DFT results

- Y2RhPtSi4 in Amm2: r2SCAN reflectance at a wavelength of 450 nm 44 %, reflectance at a wavelength of 550 nm 50 %, reflectance at a wavelength of 633 nm 51 %, reflectance at a wavelength of 650 nm 52 %
- LiTl2USe4 in P2/m: r2SCAN+rVV10 atomic volume 27.0 Å³/atom
- SrCaZn2Sn2 in P-3m1: r2SCAN shortest Zn–Sn distance 2.65 angstrom, shortest Ca–Zn distance 3.30 angstrom, shortest Sr–Sn distance 3.50 angstrom
- ZrNbNiSi2 in C2/m: r2SCAN average atomic basin volume of zirconium from Bader analysis 14.4 Å3, average atomic basin volume of niobium from Bader analysis 14.9 Å3, average atomic basin volume of nickel from Bader analysis 13.4 Å3, average atomic basin volume of silicon from Bader analysis 16.3 Å3